{"formula": "V_Si near the SiO2/Si0.75Ge0.25(001) interface (Si0.75Ge0.25 strain-relaxed)", "case": "1.2 Å into the Si0.75Ge0.25 from interface 1, at a site bonded to 1 Ge + 1 O + 2 Si", "xc": "DFT-r2SCAN", "remark": "one site in one model; one charge is only metastable; includes a wider rearrangement of the stack; the carrier is trapped on other atoms nearby; its rebonding leaves an atom further out short of a bond; the same calculation in HSE06 missed its lab check", "transition level above valence band of Si0.75Ge0.25 (+2/+1) [eV]": -1.57, "transition level above valence band of Si0.75Ge0.25 (+1/0) [eV]": -0.20}